{"formula": "reduced-density amorphous InGaZnO4 (ρ = 5.53 g cm⁻³)", "case": "O atom (of a hydroxyl; neighbours Ga at 1.94 Å (which has 4 O), Zn at 2.00 Å (4 O), In at 2.34 Å (5 O); H at 1.005 Å; 1.0 Å from the defect) at an O vacancy holding two H (charge +2; as one H on metal and a hydroxyl; the missing O was bonded to 2 In and 1 Zn; nearest metals In at 2.1 Å, In at 2.1 Å, Zn at 2.6 Å, Zn at 3.6 Å and Zn at 3.6 Å)", "xc": "DFT-r2SCAN", "remark": "such values missed their lab check; a learned potential made the glass", "¹⁷O NMR quadrupolar coupling parameter C_Q [MHz]": -4.03, "ηQ": 0.26}